Crystal; Symmetry; Method; Result
Au₃Sr₃Si; C2/m; r²SCAN; "number of electrons in occupied 5d states per Au atom 9.8; occupied Au 5d band center relative to the Fermi level -4.77 eV; number of electrons in occupied 3p states per Si atom 3.7; occupied Si 3p band center relative to the Fermi level -2.30 eV"
CoLi₆Br₆Cl₂; R3̄m; r2SCAN+U; "number of electrons in occupied 3d states per Co atom 7.3; cobalt 3d band centre (filled states only, valence band top at zero) -3.28 eV; number of electrons in occupied 4p states per Br atom 5.7; bromine 4p band centre (filled states only, valence band top at zero) -1.80 eV; number of electrons in occupied 3p states per Cl atom 5.8; chlorine 3p band centre (filled states only, valence band top at zero) -1.94 eV"
ZnPt₆Ti₅; Immm; r²SCAN; "number of electrons in occupied 3d states per Ti atom 2.9; occupied Ti 3d band center relative to the Fermi level -2.35 eV; number of electrons in occupied 5d states per Pt atom 8.9; occupied Pt 5d band center relative to the Fermi level -4.24 eV; number of electrons in occupied 3d states per Zn atom 10; occupied Zn 3d band center relative to the Fermi level -7.61 eV"
Mn₂OF₃; Pnma; r2SCAN+U; "number of electrons in occupied 3d states per Mn atom 5.0; manganese 3d band centre (filled states only, valence band top at zero) -3.11 eV; number of electrons in occupied 2p states per O atom 5.1; oxygen 2p band centre (filled states only, valence band top at zero) -3.19 eV; number of electrons in occupied 2p states per F atom 5.7; fluorine 2p band centre (filled states only, valence band top at zero) -5.21 eV"
Mg₂Na₃SbO₆; C2/m; r²SCAN; "number of electrons in occupied 5s states per Sb atom 0.7; antimony 5s band centre (filled states only, valence band top at zero) -6.83 eV; number of electrons in occupied 5p states per Sb atom 1.1; antimony 5p band centre (filled states only, valence band top at zero) -3.67 eV; number of electrons in occupied 2p states per O atom 5.3; oxygen 2p band centre (filled states only, valence band top at zero) -1.45 eV"
C₈H₃BrO₄Zn; P2₁/c; r2SCAN+rVV10; "number of electrons in occupied 3d states per Zn atom 9.9; zinc 3d band centre (filled states only, valence band top at zero) -4.42 eV; number of electrons in occupied 1s states per H atom 0.7; hydrogen 1s band centre (filled states only, valence band top at zero) -5.56 eV; number of electrons in occupied 2p states per C atom 2.5; carbon 2p band centre (filled states only, valence band top at zero) -4.83 eV"
CH₃Cl₃Sn; Pnma; r2SCAN+rVV10; "number of electrons in occupied 5s states per Sn atom 1.1; tin 5s band centre (filled states only, valence band top at zero) -6.97 eV; number of electrons in occupied 5p states per Sn atom 1.7; number of electrons in occupied 2p states per C atom 3.6; carbon 2p band centre (filled states only, valence band top at zero) -3.12 eV; number of electrons in occupied 1s states per H atom 0.8"
Bi₂FeSc₈; Immm; r²SCAN; "number of electrons in occupied 3d states per Sc atom 2.0; occupied Sc 3d band center relative to the Fermi level -1.42 eV; number of electrons in occupied 3d states per Fe atom 7.0; occupied Fe 3d band center relative to the Fermi level -1.81 eV; number of electrons in occupied 6s states per Bi atom 1.7; occupied Bi 6s band center relative to the Fermi level -11.87 eV"
Lu2O2Se; P-3m1; r²SCAN; "number of electrons in occupied 5d states per Lu atom 1.3; lutetium 5d band centre (filled states only, valence band top at zero) -3.77 eV; number of electrons in occupied 4f states per Lu atom 14; lutetium 4f band centre (filled states only, valence band top at zero) -3.75 eV; number of electrons in occupied 2p states per O atom 4.9; oxygen 2p band centre (filled states only, valence band top at zero) -3.90 eV"
LiAgPu2Se4; P2/m; r²SCAN; "number of electrons in occupied 4d states per Ag atom 9.9; silver 4d band centre (filled states only, valence band top at zero) -3.85 eV; number of electrons in occupied 6d states per Pu atom 2.0; number of electrons in occupied 5f states per Pu atom 5.3; plutonium 5f band centre (filled states only, valence band top at zero) -0.92 eV; number of electrons in occupied 4p states per Se atom 4.6"
BiSb₅; Cc; r2SCAN+rVV10; "number of electrons in occupied 5p states per Sb atom 3.2; occupied Sb 5p band center relative to the Fermi level -3.36 eV"
Ir₄Er₃Ge₁₃; Pm3̄n; r²SCAN; "number of electrons in occupied 4p states per Ge atom 2.6; occupied Ge 4p band center relative to the Fermi level -3.84 eV"
PuYK₂Te₄; P2/m; r2SCAN+rVV10; "number of electrons in occupied 5s states per Te atom 1.7; tellurium 5s band centre (filled states only, valence band top at zero) -10.32 eV; number of electrons in occupied 5p states per Te atom 4.7; tellurium 5p band centre (filled states only, valence band top at zero) -1.91 eV"
Ti₂MgO₅; C2/c; r²SCAN; "number of electrons in occupied 3d states per Ti atom 1.9; titanium 3d band centre (filled states only, valence band top at zero) -3.13 eV; number of electrons in occupied 2p states per O atom 5.0; oxygen 2p band centre (filled states only, valence band top at zero) -2.27 eV"
CrTmO₄; I4₁22; r2SCAN+U; "number of electrons in occupied 5d states per Tm atom 1.1; thulium 5d band centre (filled states only, valence band top at zero) -4.72 eV; number of electrons in occupied 3d states per Cr atom 3.9; chromium 3d band centre (filled states only, valence band top at zero) -4.97 eV; number of electrons in occupied 2p states per O atom 4.8; oxygen 2p band centre (filled states only, valence band top at zero) -4.10 eV"
Ca2Ag3Ga2; C2/m; r²SCAN; "number of electrons in occupied 4d states per Ag atom 9.8; occupied Ag 4d band center relative to the Fermi level -5.10 eV; number of electrons in occupied 4s states per Ga atom 1.6; occupied Ga 4s band center relative to the Fermi level -6.19 eV; number of electrons in occupied 4p states per Ga atom 2.9; occupied Ga 4p band center relative to the Fermi level -2.14 eV"
Pb₂Rb₂Si₂O₇; P3̄m1; r²SCAN; "number of electrons in occupied 4p states per Rb atom 6.0; rubidium 4p band centre (filled states only, valence band top at zero) -8.71 eV; number of electrons in occupied 6s states per Pb atom 1.6; lead 6s band centre (filled states only, valence band top at zero) -5.22 eV; number of electrons in occupied 6p states per Pb atom 1.2; lead 6p band centre (filled states only, valence band top at zero) -2.36 eV"
GaY₄SbS₉; Aea2; r²SCAN; "number of electrons in occupied 5p states per Sb atom 2.4; number of electrons in occupied 3p states per S atom 4.7; sulfur 3p band centre (filled states only, valence band top at zero) -2.02 eV"
NiCoTe₂O₆; C2; r2SCAN+U; "number of electrons in occupied 3d states per Ni atom 8.2; nickel 3d band centre (filled states only, valence band top at zero) -2.87 eV; number of electrons in occupied 3d states per Co atom 7.2; cobalt 3d band centre (filled states only, valence band top at zero) -2.71 eV; number of electrons in occupied 5s states per Te atom 1.4; tellurium 5s band centre (filled states only, valence band top at zero) -8.71 eV"
CuAg₆Cl₈; P1̄; r2SCAN+U+rVV10; "number of electrons in occupied 4d states per Ag atom 9.9; silver 4d band centre (filled states only, valence band top at zero) -2.32 eV; number of electrons in occupied 3d states per Cu atom 9.5; copper 3d band centre (filled states only, valence band top at zero) -3.83 eV; number of electrons in occupied 3p states per Cl atom 5.6; chlorine 3p band centre (filled states only, valence band top at zero) -3.28 eV"
Cu₂YB₂C; I4/mmm; r²SCAN; "number of electrons in occupied 2p states per C atom 3.3; occupied C 2p band center relative to the Fermi level -5.32 eV"
CuRbI₂Cl₆; P1̄; r2SCAN+rVV10; "number of electrons in occupied 3p states per Cl atom 5.4; chlorine 3p band centre (filled states only, valence band top at zero) -2.48 eV"
C₁₃H₈Co₂MoO₇; P1̄; r2SCAN+rVV10; "number of electrons in occupied 2p states per C atom 2.5; carbon 2p band centre (filled states only, valence band top at zero) -5.36 eV; number of electrons in occupied 2p states per O atom 4.4; oxygen 2p band centre (filled states only, valence band top at zero) -5.65 eV"
CrSr₂SbO₆; Fm3̄m; r2SCAN+U; "number of electrons in occupied 2p states per O atom 5.2; oxygen 2p band centre (filled states only, valence band top at zero) -3.05 eV"
SnPdTe; Pca2₁; r²SCAN; "number of electrons in occupied 4d states per Pd atom 9.2; occupied Pd 4d band center relative to the Fermi level -3.39 eV; number of electrons in occupied 5s states per Sn atom 1.6; occupied Sn 5s band center relative to the Fermi level -6.91 eV; number of electrons in occupied 5p states per Sn atom 2.3; occupied Sn 5p band center relative to the Fermi level -2.88 eV"
InIr₂La₂; Immm; r²SCAN; "number of electrons in occupied 5d states per La atom 2.1; occupied La 5d band center relative to the Fermi level -2.55 eV; number of electrons in occupied 4f states per La atom 0.2; occupied La 4f band center relative to the Fermi level -1.94 eV; number of electrons in occupied 5d states per Ir atom 8.0; occupied Ir 5d band center relative to the Fermi level -2.45 eV"
Ruddlesden–Popper Ta₂SrLi₂O₇; Cmcm; r²SCAN; "number of electrons in occupied 5d states per Ta atom 2.4; tantalum 5d band centre (filled states only, valence band top at zero) -3.68 eV; number of electrons in occupied 2p states per O atom 5.0; oxygen 2p band centre (filled states only, valence band top at zero) -2.18 eV"
CuYCa₂; P4mm; r²SCAN; "number of electrons in occupied 4d states per Y atom 2.4; occupied Y 4d band center relative to the Fermi level -1.33 eV; number of electrons in occupied 3d states per Cu atom 9.7; occupied Cu 3d band center relative to the Fermi level -3.02 eV"
B1 LiH; -; r²SCAN; "number of electrons in occupied 1s states per H atom 1.6; hydrogen 1s band centre (filled states only, valence band top at zero) -2.01 eV"
Pt₄Y₃Ge₆; P2₁/m; r²SCAN; "number of electrons in occupied 4p states per Ge atom 2.8; occupied Ge 4p band center relative to the Fermi level -3.87 eV"
C₇H₇N₅O₂S; P1̄; r2SCAN+rVV10; "number of electrons in occupied 2p states per N atom 3.3; nitrogen 2p band centre (filled states only, valence band top at zero) -4.57 eV; number of electrons in occupied 3p states per S atom 1.6; sulfur 3p band centre (filled states only, valence band top at zero) -6.97 eV"
NiTeSe₃; C2/m; r²SCAN; "number of electrons in occupied 3d states per Ni atom 8.7; occupied Ni 3d band center relative to the Fermi level -2.19 eV; number of electrons in occupied 5s states per Te atom 2.0; occupied Te 5s band center relative to the Fermi level -11.83 eV; number of electrons in occupied 5p states per Te atom 3.6; occupied Te 5p band center relative to the Fermi level -4.14 eV"